{"formula": "amorphous GaZnO_x (Ga/Zn = 1/1)", "case": "O atom (bonded to 3 Ga; 3.78 Å from the defect) at an O vacancy holding one H (charge -1; as H on metal; the missing O was bonded to 2 Ga and 1 Zn; nearest metals Ga at 1.9 Å, Zn at 1.9 Å, Ga at 2.4 Å, Zn at 3.2 Å and Ga at 3.3 Å)", "xc": "DFT-r2SCAN", "remark": "not checked against measurements; a learned potential made the glass; metals trap two of the electrons, and in HSE06 such forms are almost never as stable as charge +1; without the cell's charged background, about 0.2 eV higher per unit of positive charge; with the core hole its sign may differ", "initial-state O 1s core-level shift (CLS) from the mean O binding energy in the defect-free film [eV]": 0.33, "defect-induced initial-state shift in the O 1s binding energy of the same atom [eV]": -0.08}
{"formula": "crystalline SnF4", "sg": "I4/mmm", "case": "etch reaction SnF4(s) + Hhfac(g) → SnF3(hfac)(g) + HF(g)", "xc": "ωB97M-V//r²SCAN+rVV10", "remark": "only r2SCAN+rVV10 has a lab check's verdict", "overall reaction energy per atom removed [eV]": 1.76}
{"formula": "amorphous InGaO_x (In/Ga = 1/1)", "case": "In atom (bonded to 5 O; 3.50 Å from the defect) at an O vacancy holding two H (charge +2; as one H on metal and a hydroxyl; the missing O was bonded to 1 In and 2 Ga; nearest metals Ga at 1.8 Å, Ga at 1.9 Å, In at 2.4 Å, Ga at 3.4 Å and In at 3.8 Å)", "xc": "LAK on r²SCAN geometries", "remark": "such values missed their lab check, which had only other elements; a learned potential made the glass", "¹¹⁵In NQCC (C_Q) [MHz]": -150}
{"formula": "wurtzite AlN", "sg": "P63mc", "case": "O on N's site next to a vacancy of Al, charge +1, spin 3/2, about Cs symmetry, nucleus: Al with 4 N at 1.87 to 1.89 Å, 1.89 Å from the atom with the most spin, mean of 2 alike", "xc": "DFT-HSE06", "remark": "a state with opposed spins is lower; the ground state is unsure; the isotropic part lacks core polarization", "smallest-magnitude principal value of the ²⁷Al hyperfine tensor [MHz]": -9.21, "intermediate-magnitude principal component of A(²⁷Al) [MHz]": -9.93, "largest-magnitude principal value of the ²⁷Al hyperfine tensor [MHz]": -10.3}